Simulation summary

With r²SCAN, we obtain for NiO3Sr (R-3m) a cell parameter a of 5.371 Å, a c of 6.580 Å, a mass per unit volume of 5.889 g/cm^3, a ⟨d_NN⟩ of 2.056 Å and an average nearest-neighbor distance around Ni (CN = 6) of 1.899 Å.